DFT results

- trigonal HgMn3Te4 (P-3m1), spin polarization neglected: PBEsol (remark: doubtful: it includes the strain energy of another functional's geometry) total energy relative to the ferromagnetically initialized calculation 293.2 meV per Mn atom
- MnCo2NiAl4 (Cmmm), Cmmm order with 43% unlike pairs: PBEsol average volume per atom 12 Å³/atom
- tetragonal SrRuO3 (P4/mmm): PBE net magnetization 0.0 μB/atom [expt.: SrRuO3 (perovskite): saturation moment per atom = 0.32 μB (approximate, ground state)]
- Hf3TaNb2C6 (P-3m1), -1.2% biaxial strain in the (11-20) plane: PBE average volume per atom 12 Å³/atom
- trigonal Na2CuClBr2 (P3m1): HSE06 calculated E_g (direct) 3.211 eV
- rhombohedral ordered Cd0.5Hg0.5ZrS3 (R32), (0001) biaxial strain, ε = -1.6%: PBEsol average volume per atom 22 Å³/atom
- cubic TiTe (F-43m): PBEsol E_f -0.1 eV atom⁻¹
- cubic ordered Ta0.5Nb0.5Co2 (F-43m), uniaxial strain ε = +2% along [001]: PBEsol average volume per atom 12 Å³/atom